Simulation summary

| Formula | Space group | System | Theory | Remark | Calculated energy band gap [eV] | expt. |
|---|---|---|---|---|---|---|
| YPd<sub>2</sub>Au<sub>8</sub> | C2/m | - | HSE | - | 0.0 | - |
| GaAlAsSb | Pmc21 | - | GGA-PBEsol | - | 0.2 | - |
| Ti<sub>4</sub>Mo<sub>3</sub> | C2/m | - | HSE | - | 0.0 | - |
| LaRh<sub>2</sub>Si<sub>2</sub> | Fmmm | - | LDA (VWN) | - | 0.0 | - |
| Fr<sub>3</sub>KCl<sub>4</sub> | Cmmm | - | r²SCAN | - | 4.8 | - |
| RbSbF<sub>3</sub>Br(010) surface | P-1 | 20.4 Å thick | HSE | - | 4.9 | - |
| ZrCoGa<sub>2</sub> | Cmcm | - | r2SCAN+rVV10 | - | 0.0 | - |
| Sn<sub>2</sub>GeSi(001) surface | P2<sub>1</sub>/m | H-passivated thin film, t = 20.9 Å | HSE | - | 0.9 | - |
| ZrRhCuIn | F-43m | (110) surface, 11.3 Å film | WC | - | 0.0 | - |
| CaMg2Ir | Cmcm | (100) surface, 10.6 Å film | v2-sregTM | - | 0.0 | - |
| Cs2SrSn2S4 | C2/m | (110) surface, 7.9 Å film | rSCAN | - | 1.7 | - |
| Y<sub>3</sub>ZnGa<sub>2</sub>(110) surface | P4/mmm | 7.4 Å thick | GGA-PBEsol | - | 0.0 | - |
| La<sub>2</sub>Se<sub>3</sub>(110) surface | P2<sub>1</sub>/m | 11.3 Å thick | GGA-PBEsol | - | 1.2 | bulk La2Se3 (I-43d): band gap = 2.3 eV |
| CaFeSn<sub>3</sub>(100) surface | I4mm | 7.1 Å thick | HSE | - | 0.0 | - |
| SrO2 | I4/mmm | - | r²SCAN | - | 3.5 | - |
| LiMgCl<sub>2</sub>Br(010) surface | P2<sub>1</sub>/m | 11.3 Å thick | rVV10 | - | 4.5 | - |
| GeSi<sub>4</sub>(001) surface | I4<sub>1</sub>/amd | H-passivated thin film, t = 13.7 Å | LAK | - | 1.4 | Si0.8Ge0.2 (alloy, amorphous): optical gap = 1.62 eV (film, hydrogenated (a-Si1-xGex:H), glow discharge) |
| Cu2GeSSe2 | Cmc21 | (100) surface, 5.8 Å film | HSE | - | 1.9 | - |
| MgZn<sub>3</sub>Ge<sub>2</sub>Si<sub>2</sub>O<sub>12</sub> | P1 | - | r²SCAN | - | 3.5 | - |
| Rh<sub>3</sub>Ga<sub>2</sub>Al<sub>2</sub>(0001) surface | R-3m | 13.5 Å thick | HSE | - | 0.0 | - |
| Ti<sub>5</sub>Ru<sub>4</sub>Al | P4/mmm | - | HSE | - | 0.0 | - |
| RbBiH | P-1 | - | HSE | doubtful: the k-points may have missed a band edge, or a crossing of bands | 0.3 | - |
| ScRhAs(10-10) surface | P-62m | 22.7 Å thick | MS0 | - | 0.0 | - |
| Y5P4S | - | (100) film, about 9 Å thick ({310} on the underlying cubic axes) | HSE03 | - | 0.0 | - |